DFT results

rutile phase of TiO2, film orientation: (001), strain: 25% of full match to RuO2, space group: P42/mnm, axes: ideal rutile cell with a ≤ b, single domain, temperature: 0 K, fixed strain; r2SCAN+rVV10 with PBEsol's Born charges and ε∞ (remark: this method missed its lab check; functionals disagree over twofold along one direction; undoped rutile TiO2 comes out much too soft); average total (electronic + ionic) dielectric constant 261; static k value in the film thickness direction 352; zero-frequency relative permittivity along a 216; static dielectric tensor component ε_bb 216; c-axis static dielectric constant 352
the reaction PF2* → PF* + F* on Al-terminated RuAl(100); optB88-vdW//rev-vdW-DF2 (remark: the same calculation in rev-vdW-DF2 missed its lab check; further bonds break past the saddle); forward activation barrier from the adsorbed reactant 0.16 eV
polar orthorhombic (Pca21) HfO2 with Gd on 6.25% of the cation sites and Ta on 6.25% of the cation sites, stress-free, one quasi-random Hf28Gd2Ta2O64 cell, uniform polarization reversal with oxygen crossing the cation planes, through Pbcm; r²SCAN (remark: not checked against measurements); ferroelectric switching barrier 169.7 meV per formula unit; end-point energy difference of the switching path (final minus initial) at fixed dopant arrangement 0.6 meV per formula unit; spontaneous polarization P_s (half the switched charge along c) 69.2 μC/cm²
gas-phase dissociative ionization e⁻ + MgEt(OH) → Mg(OH)⁺ + C2H5 + 2 e⁻; r2SCAN-D4//ωB97X-D3(BJ) (remark: not checked against measurements); thermodynamic threshold energy at 0 K 9.57 eV
bare Ru(0001), reaction Si(nPr)(OMe)3 → Si(nPr)(OMe)2* + OMe* (Si(nPr)(OMe)3 = trimethoxy(propyl)silane), 1.01 nm² cell; rev-vdW-DF2//r2SCAN+rVV10 (remark: r2SCAN+rVV10 missed its lab check on barriers); activation barrier from the adsorbed state 0.09 eV; transition-state energy relative to the separated reactants -1.35 eV
formation of GeH3 and H2 from GeH4 and a free H atom via gas-phase abstraction; ωB97X-D3(BJ); new H-H bond length (product 2) 0.76 Å; Mayer BO (new H-H bond, product 2) 1.00
silanol-terminated alpha-cristobalite SiO2 (101) surface, 4.9 OH nm⁻², all single silanols, etch step (*O)3Si(OH) + FNO(g) → (*O)3SiF + OH(NO)(g) (FNO replacing OH), lateral cell area of 1.63 nm²; transition-state theory on ωB97M-V//r2SCAN+rVV10 (remark: r2SCAN+rVV10 missed its lab check on barriers; a lower path may exist); common logarithm of the reaction frequency per free site in s⁻¹ at 25 °C, gas supplied at 1 Torr -5.8; common logarithm of the reaction frequency per free site in s⁻¹ at 250 °C, gas supplied at 1 Torr -3.0; common logarithm of the reaction frequency per free site in s⁻¹ at 600 °C, gas supplied at 1 Torr -1.3; log10 k_ads→TS (s⁻¹) at 25 °C, adsorbed state as reactant -0.9; log10 k_ads→TS (s⁻¹) at 250 °C, adsorbed state as reactant 4.5; log10 k_ads→TS (s⁻¹) at 600 °C, adsorbed state as reactant 7.4
CHC(ads) → C2(ads) + H(ads) on Ni-terminated δ-Ni2Si(100) (axes b < a < c); optB88-vdW//rev-vdW-DF2 (remark: not checked against measurements); reaction energy with each species adsorbed separately 0.47 eV
restructured variant of non-crystalline Si3N4 carrying both NH and F, one impact of a neutral 25 eV Ar atom, incident along the normal, aimed at a point 0.1 Å from the highest Si atom, on a line that passes 0.69 Å from F 0.6 Å above the top and 0.10 Å from Si 0.8 Å below the top, slab at 0 K, at the moment of the greatest force on the projectile; PBEsol on r2SCAN geometries (remark: not checked against measurements; one trajectory, not a mean; a learned potential made the glass); system potential energy measured from that of the unperturbed target and the free projectile 7.42 eV
glassy In2O3, O atom (neighbours In at 2.13 Å (which has 5 O), In at 2.15 Å (6 O), In at 2.51 Å (6 O), In at 2.54 Å (6 O); 1.97 Å from the defect) at an O vacancy (charge +2; the missing O was bonded to 4 In; nearest metals In at 2.0 Å, In at 2.4 Å, In at 2.5 Å, In at 2.7 Å and In at 3.2 Å); r2SCAN with a full core hole (remark: such values missed their lab check; a learned potential made the glass; includes a lasting rearrangement of the glass); E_onset(with defect) − E_onset(without defect) for the same atom's O K-edge absorption -0.03 eV; O K-edge NEXAFS centroid shift referenced to the same atom without the defect -0.52 eV
a-TiO2 (4.1 OH/nm²), reaction [C5H7O2]* + Ru(tmm)(CO)3 → [C5H7O2]Ru(tmm)(CO)2* + CO (Ru(tmm)(CO)3 = tricarbonyl(trimethylenemethane)ruthenium) at a full inhibitor layer of acetylacetone (enol) (bound by Hacac + OH* → C5H7O2* + H2O; 2.0 per nm²), supercell area 1.46 nm², p_gas = 10 Pa; transition-state theory on rev-vdW-DF2//r2SCAN+rVV10 (remark: not checked against measurements; one patch of a glass that a learned potential made; with estimated vibrations); log10 of net reaction events per site per second at 150 °C, disregarding competing reactions -15.3; log10 of net reaction events per site per second at 250 °C, disregarding competing reactions -12.6; log10 of net reaction events per site per second at 350 °C, disregarding competing reactions -10.7
otherwise clean Si(001)-2×1, reaction SiHCl* → SiCl* + H* (decomposition of an adsorbed fragment; the group's H moves to a surface Si atom that is bonded to its site) bridging neighbouring atoms of two dimers in one row (Si and Si), 2.36 nm² cell; r2SCAN+rVV10; TS distance between the H and Si atoms that become bonded 1.74 Å; TS bond length of the Si–H bond that is cleaved 1.79 Å; lower bound on ν_imag at the transition state 226 cm-1
interstitial H in amorphous In-Ga-Zn oxide (In:Ga:Zn = 2:1:2), 161-atom sample no. 4; r2SCAN + transition-state theory (remark: a learned potential made the glass; the activation energy is too high, to judge by measurements; corrected for the glass's own relaxation); E_a from an Arrhenius fit of the defect diffusivity over 100–400 °C, charge state +1 1.17 eV; common logarithm of the pre-exponential diffusion constant D₀ in cm² s⁻¹, charge state +1, 100 to 400 °C -1.9
ZrO2:Sr (9.38 cat%) in the monoclinic P21/c phase with compensating V_O on 4.69% of sites, zero stress, one Zr29Sr3O61 special quasirandom structure (SQS); r2SCAN+rVV10 (remark: not checked against measurements); theoretical bandgap (counting any defect levels) 3.96 eV
gaseous WSCl3, name: trichlorosulfidotungsten; ωB97X-D3(BJ); W Hirshfeld charge 0.46 e; S Hirshfeld charge -0.13 e; lowest net atomic charge on Cl from Hirshfeld population analysis -0.12 e; max. Hirshfeld charge on one Cl atom -0.09 e; integrated spin density on the W atom (Hirshfeld partitioning) 0.76; integrated spin density on the S atom (Hirshfeld partitioning) 0.00
amorphous InGaZnO4 (cooled at 270 K/ps), O atom (bonded to 1 In, 1 Ga and 1 Zn; 2.75 Å from the defect) at an O vacancy (charge +2; the missing O was bonded to 2 In and 2 Zn; nearest metals Zn at 1.6 Å, Zn at 1.9 Å, In at 2.5 Å, In at 2.6 Å and Ga at 3.0 Å); r²SCAN (remark: not checked against measurements; a learned potential made the glass; includes a lasting rearrangement of the glass; without the cell's charged background, about 0.2 eV higher per unit of positive charge; with the core hole its sign may differ); initial-state O 1s core-level binding energy shift relative to the O average in the defect-free film -0.36 eV; initial-state contribution to the O 1s binding energy shift, referenced to the same atom with no defect present 0.04 eV
m-hafnium oxide, interstitial Ni; r²SCAN; net atomic charge of Ni from Bader analysis, defect charge state +3 1.30 e; net atomic charge of Ni from Bader analysis, defect charge state +2 0.96 e; net atomic charge of Ni from Bader analysis, defect charge state +1 0.69 e; net atomic charge of Ni from Bader analysis, defect charge state 0 0.27 e
CCHCHCHCCHC(ads) → CHCCHCHCHC(ads) + C(ads) on Rh(211); rev-vdW-DF2; C···C distance in the TS, breaking bond 2.04 Å; imaginary frequency of the transition state (magnitude, rigid slab) 359 cm-1; transition-state net Bader charge of the adsorbate -0.95 e; ΔE_ZPE‡ for the forward reaction -0.08 eV
polar orthorhombic (Pca21) ZrO2 with Sc on 6.25% of the cation sites, compensating vacancies on 1.56% of the O sites and uncompensated vacancies on 1.56% of the O sites, stress-free, one quasi-random Zr30Sc2O62 cell, uniform polarization reversal with the polar and spacer layers swapping roles; LDA (remark: not checked against measurements); ferroelectric switching barrier 30.2 meV per formula unit; end-point energy difference of the switching path (final minus initial) at fixed dopant arrangement 8.8 meV per formula unit; spontaneous polarization P_s (half the switched charge along c) 55.6 μC/cm²
wurtzite AlN with Zn on 16.7% of the cation sites and Ti on 16.7% of the cation sites, (0001) film at +3% biaxial strain, one quasi-random Al32Zn8Ti8N48 cell; r²SCAN (remark: not checked against measurements); basal-plane static dielectric constant at fixed strain 10.69; static relative permittivity ε_r along c at constant strain 14.07
B2 NiAl (Pm-3m), Hf on Ni's site; PBEsol (remark: not checked against measurements); ΔE_f at a hydrostatic volume change ΔV/V_0 = -1.5% 256 meV; ΔE_f at a hydrostatic volume change ΔV/V_0 = +1.5% -249 meV; formation energy relative to the unstrained crystal at -2% biaxial strain in the (001) plane 125 meV; formation energy relative to the unstrained crystal at +2% biaxial strain in the (001) plane -342 meV; formation energy change ΔE_form (uniaxial stress ∥ [100], -1% strain) 24 meV; formation energy change ΔE_form (uniaxial stress ∥ [100], +1% strain) -47 meV
Al2O3 with an amorphous structure, one He atom; PBE0-D3(BJ) on r2SCAN+rVV10 geometries (remark: not checked against measurements; a learned potential made the glass); binding energy at the deepest site in the host (free gas as zero, negative if bound, median across 5 cells) 0.12 eV
C6H6 adsorbed on the Si-terminated C54-TiSi2(111) surface precovered with 18.4 Si atoms/nm², simulation cell of 1.36 nm² in the surface plane; rev-vdW-DF2 (remark: this method missed its lab check on clean surfaces; the surface itself rearranges; the layer rearranges into a lower form than its reference; an adsorbed state may be short-lived; the layer is metastable); energy of adsorption (negative = exothermic) -0.77 eV
cyclo[CH2CH2CH2CHCH] adsorbed on Mo(321); RPBE//rev-vdW-DF2 (remark: the same calculation in rev-vdW-DF2 missed its lab check); energy of adsorption (negative = exothermic) -0.84 eV; reaction energy of formation from gaseous CH4 and gaseous H2 4.53 eV
V_O near the a-Al2O3/a-InGa3Zn2O8 interface, 1.1 Å from interface 1 in a-InGa3Zn2O8, coordinated by 2 Ga and 1 In, E_F at the a-InGa3Zn2O8 VBM, chemical potential referenced to O2 molecules; r²SCAN (remark: one site in one model; not checked against measurements); defect formation energy in charge state 0 4.29 eV
monolayer H-MoTe2 on a polar monolayer of CuInP2S6, √3×√3 on 1×1 cells, rotated by 30°, the polar layer strained to fit; r2SCAN+rVV10 (remark: not checked against measurements); equibiaxial strain in the CuInP2S6 layer 0.63 %; magnitude of the electrostatic potential step across a lone CuInP2S6 layer on this lattice 0.488 V; biaxial strain of the H-MoTe2 layer 0 %
fluorinated (110)-oriented rutile SnO2 with surface F densities of 4.7 nm⁻² (terminal) and 4.7 nm⁻² (bridging), surface Sn atom (bonded to 4 O and 2 F; 2.1 Å below the surface's top heavy atom; one of 6 alike); PBEsol ΔSCF on r2SCAN+rVV10 geometries (remark: its lab check passed, but had no case like this; its calibration, in a metal, may not carry over); vacuum-referenced Sn 3d5/2 core-level binding energy calibrated against one experimental peak 494.88 eV
polar orthorhombic (Pca21) ZrO2 with Ce on 6.25% of the cation sites, clamped to the polar phase's (111) plane at -3% biaxial strain, in its own lowest orientation, one quasi-random Zr30Ce2O64 cell; r2SCAN+rVV10; average AIM (Bader) charge of Ce 2.41 e; average AIM (Bader) charge of Zr 2.68 e; average AIM (Bader) charge of O -1.33 e
clean Pt(111), reaction Ru(tmm)(CO)3 → C7H5O3Ru* + H* (by C-H scission; Ru(tmm)(CO)3 = tricarbonyl(trimethylenemethane)ruthenium) at a full inhibitor layer of butanethiol (bound by BuSH → C4H9S* + ½ H2; 5.4 per nm²), less one molecule per cell,, supercell area 1.67 nm², p_gas = 10 Pa; transition-state theory on rev-vdW-DF2//r2SCAN+rVV10 (remark: not checked against measurements; an unconfirmed saddle; assumes that the H is carried off; with estimated vibrations); log10 of net reaction events per site per second at 150 °C, disregarding competing reactions -12.6; log10 of net reaction events per site per second at 250 °C, disregarding competing reactions -10.6; log10 of net reaction events per site per second at 350 °C, disregarding competing reactions -9.2
dissociation of adsorbed SiH2OCH3 into adsorbed CH3O and SiH2 on Si-terminated ZrSi2(021) (lattice parameters c < a < b); optB88-vdW//rev-vdW-DF2 (remark: not checked against measurements); reaction energy with each species adsorbed separately -0.32 eV
vacancy-compensated Sr-doped Pca2₁ HfO2, Sr on 3.12% of cation sites and vacancies on 1.56% of O sites, (111) layer under equibiaxial strain of -1%, one Hf31SrO63 special quasi-random cell, domain-wall-free switching through Pbcm with oxygen displaced across the cation layers; r2SCAN+rVV10; average displacement of the anions with respect to the cations 0.665 Å; path-averaged effective charge of an anion -2.04 e
C2H5* → CH3CH* + H* on Ir(211); r2SCAN+rVV10//rev-vdW-DF2 (remark: not checked against measurements); reaction energy with each species adsorbed separately -0.56 eV